Computed values

| Formula | Symmetry | Case | Functional | Remark | Result |
|---|---|---|---|---|---|
| NbN | Fm-3m | in shear on (111) along [-1-12], other stresses relaxed | r2SCAN meta-GGA | in r2SCAN the structure is unstable, or nearly so, even before it's strained | strain normal to the shear plane at 21% shear strain 8.9 %; strain normal to the shear plane at 24.5% shear strain 10.4 %; strain normal to the shear plane at 28% shear strain 11.7 %; strain normal to the shear plane at 29.9% shear strain 12.3 %; strain normal to the shear plane at 31.5% shear strain 12.7 %; strain normal to the shear plane at 33.2% shear strain 13.1 % |
| cubic cobalt metal (Co) | Fm-3m, cubic | (111)[1-10] shear loading, all other σ_ij = 0 | DFT (PBEsol) | - | strain normal to the shear plane at 1.4% shear strain 0.0 %; strain normal to the shear plane at 3.5% shear strain 0.1 %; strain normal to the shear plane at 7% shear strain 0.2 %; strain normal to the shear plane at 10.5% shear strain 0.3 %; strain normal to the shear plane at 12.2% shear strain 0.4 %; strain normal to the shear plane at 14% shear strain 0.4 % |
| gallium(III) nitride (GaN) | P6₃mc, hexagonal | ordered alloy with Sc substituting for 1 of 6 Ga atoms, wurtzite-type, uncharged Ga₅ScN₆ cell in space group P31m, under pure shear stress along [-12-10] on (10-10), remaining stresses relaxed | r2SCAN meta-GGA | - | strain normal to the shear plane at 21% shear strain 2.7 %; strain normal to the shear plane at 24.5% shear strain 3.3 %; strain normal to the shear plane at 26.3% shear strain 3.5 %; strain normal to the shear plane at 28% shear strain 3.8 %; strain normal to the shear plane at 29.8% shear strain 4.0 %; strain normal to the shear plane at 31.5% shear strain 4.1 % |
| elemental silicon (Si) | Fd-3m, cubic | ordered alloy with Te substituting for 1 of 16 Si atoms, R3m Si₁₅Te cell, zero net charge, (111)[11-2] shear deformation with all other strains free to relax | r2SCAN meta-GGA | the cell distorts with no load, and only one orientation of that was followed; a metastable form, as the cell has a lower one with no load | strain normal to the shear plane at 1.4% shear strain 0.0 %; strain normal to the shear plane at 3.5% shear strain 0.0 %; strain normal to the shear plane at 7% shear strain 0.0 %; strain normal to the shear plane at 8.8% shear strain 0.1 %; strain normal to the shear plane at 9.6% shear strain 0.1 %; strain normal to the shear plane at 10.1% shear strain 0.0 % |
| CoAl | Pm-3m | in shear on (110) along [001], other stresses relaxed | r2SCAN meta-GGA | run without spin, though a magnetic state lies lower at the highest stress | strain normal to the shear plane at 21% shear strain 4.8 %; strain normal to the shear plane at 24.5% shear strain 6.2 %; strain normal to the shear plane at 28% shear strain 7.6 %; strain normal to the shear plane at 31.5% shear strain 9.0 %; strain normal to the shear plane at 35% shear strain 10.4 % |